Simulation summary

r2SCAN-D4//ωB97X-D3(BJ) run on gas-phase dissociative electron attachment e⁻ + Hf(vinyl)(NMe2)3 → Hf(NMe2)3⁻ + C2H3 (remark: not checked against measurements) finished: thermochemical onset at 0 K = 3.55 eV
DFT-r2SCAN run on InP (indium phosphide) [F-43m], ordered alloy formed by replacing 1 out of every 8 P atoms with Bi, F-43m In8P7Bi cell, zero net charge, [111] tensile loading, transverse and shear stresses relaxed finished: relative change in volume ΔV/V0 under 1% tensile strain = 0.6 %, relative change in volume ΔV/V0 under 2.5% tensile strain = 1.4 %, relative change in volume ΔV/V0 under 5% tensile strain = 2.9 %, relative change in volume ΔV/V0 under 7.5% tensile strain = 4.4 %, relative change in volume ΔV/V0 under 10% tensile strain = 6.2 %, relative change in volume ΔV/V0 under 12.5% tensile strain = 8.2 %
DFT-HSE06 run on quartz (SiO2) [P3221], Cu-C pair (Cu_i–C_O), net spin moment: 1 μB for charge -2, 0 μB for charge -3, metastable defect configuration for charge -3 (remark: one charge is never the lowest (negative U); an unsure charge correction; such barriers missed their lab check, and real ones can be far lower) finished: Eb,n (classical, CC diagram, q = -2 before capture) = 0.17 eV, Marcus barrier height for electron trapping at the defect with charge -2 = 0.14 eV
binary-encounter-Bethe (BEB) theory on G0W0 levels//ωB97X-D3(BJ) run on gaseous SnCl3(OSiH3), name: trichloro(siloxo)tin (remark: this method missed its lab check) finished: maximum total EI cross section = 18.6 Å²
PBEsol on r2SCAN geometries run on Ta2AlC (tantalum aluminum carbide) [P63/mmc], vacancy-assisted Cd migration, substitutional on the Al site, paired with V_Al (remark: not checked against measurements; activation energies built on it missed their lab check) finished: migration energy in the (001) plane = 0.70 eV, peak energy of the highest impurity–vacancy exchange step, measured from the most strongly bound impurity–vacancy pair = 0.58 eV
LAK on r2SCAN geometries run on amorphous In-Ga mixed oxide with a molar In-to-Ga ratio of 3:1, O atom (bonded to 4 In; 2.94 Å from the defect) at an O vacancy (charge +2; the missing O was bonded to 4 In; nearest metals In at 2.5 Å, In at 2.6 Å, In at 2.7 Å, In at 2.8 Å and Ga at 2.9 Å) (remark: such values missed their lab check; a learned potential made the glass) finished: ¹⁷O quadrupolar coupling constant C_Q = 2.40 MHz
DFT-r2SCAN run on amorphous phase of In-Ga-Zn-O with 3:1:1 cation stoichiometry, O atom (bonded to 2 In and 1 Ga; 3.30 Å from the defect) at an O vacancy (charge +2; the missing O was bonded to 3 In and 1 Zn; nearest metals In at 2.2 Å, In at 2.4 Å, Zn at 2.7 Å, In at 2.7 Å and Zn at 2.9 Å) (remark: not checked against measurements; a learned potential made the glass; without the cell's charged background, about 0.2 eV higher per unit of positive charge; with the core hole its sign may differ) finished: initial-state O 1s core-level binding energy shift relative to the O average in the defect-free film = -0.05 eV, initial-state ΔBE(O 1s) vs. the same atom without the defect = -0.03 eV
DFT-r2SCAN run on TaP (tantalum phosphide) [I41md], isolated 2.85 nm thick (001) slab, thickness: 20 atomic layers, termination: asymmetric (Ta on top), temperature: 300 K, transport axis: in-plane <100> with the higher conductance (remark: not checked against measurements; magnetic here, unlike the bulk, perhaps spuriously; functionals differ widely on its moments) finished: ballistic conductance per unit width at E − EF = -0.2 eV = 12.7 G₀/nm, ballistic conductance per unit width at E − EF = -0.1 eV = 10.9 G₀/nm, ballistic conductance per unit width at E − EF = +0.1 eV = 6.50 G₀/nm, ballistic conductance per unit width at E − EF = +0.2 eV = 6.19 G₀/nm
transition-state theory with Eckart tunneling on PW6B95-D3(BJ)//ωB97X-D3(BJ) run on silyl-transfer reaction MoO2I2 + Si2Cl6 → MoO2(SiCl3)I + SiCl3I in the gas phase (remark: not checked against measurements; a lower saddle may exist) finished: log10 of the high-pressure-limit rate constant (cm³ molecule⁻¹ s⁻¹) at 100 °C = -45.3, log10 of the high-pressure-limit rate constant (cm³ molecule⁻¹ s⁻¹) at 200 °C = -39.2, log10 of the high-pressure-limit rate constant (cm³ molecule⁻¹ s⁻¹) at 300 °C = -35.1, log10 of the high-pressure-limit rate constant (cm³ molecule⁻¹ s⁻¹) at 400 °C = -32.3
LAK on r2SCAN geometries run on amorphous Ga2O3, Ga atom (bonded to 5 O; 3.67 Å from the defect) at an O vacancy (charge +2; the missing O was bonded to 3 Ga; nearest metals Ga at 1.9 Å, Ga at 2.2 Å, Ga at 2.9 Å, Ga at 3.0 Å and Ga at 3.2 Å) (remark: such values missed their lab check; a learned potential made the glass; includes a lasting rearrangement of the glass) finished: ⁷¹Ga quadrupolar coupling constant C_Q = -10.8 MHz
rev-vdW-DF2 run on the reaction Rh(EtCp)* + O* → Rh(cyclo[C(CHCH3)CHCHCHCH])* + OH* on Rh(100) (remark: the barrier may be too low, as DFT didn't follow the whole path) finished: length of the breaking C-H bond in the transition state = 1.50 angstrom, H-O bond length in the transition state (forming bond) = 1.13 angstrom, magnitude of the imaginary vibrational wavenumber at the saddle point, slab kept rigid = 796 cm⁻¹, q_Bader(ads) at the TS = -0.40 e, zero-point energy correction to the forward activation energy = -0.14 eV
r2SCAN molecular dynamics run on pristine W(110) after an uptake of 4.7 O atoms nm⁻², recoil ejection of WO2 from the surface, recoil of 14.04 eV along the outward normal given to the entire WO2 group with the ligands it shares with neighbours, 10 W–W and 4 O–W bonds to the surface, W 1.15 Å beneath the top atom, cell area 0.85 nm², 0 K, one trajectory, leaving fragment counted as the kicked atoms and ligands that stayed on, excluding any that detached finished: Δz of the departing fragment at 197.74 fs = 3.52 angstrom, Δz of the departing fragment at 239.72 fs = 4.03 angstrom, Δz of the departing fragment at 308.58 fs = 4.82 angstrom